Computed values

DFT-r2SCAN predicts that cubic PtInGa (F-43m, no. 216) has an average volume per atom of 19.8 Å3/atom.